{"formula": "(111)-oriented vacancy-ordered double perovskite HfCs2Br6 surface", "sg": "Fm-3m", "case": "film thickness 6.2 Å", "xc": "HSE06 hybrid DFT", "surface energy σ [J m⁻²]": 0.0}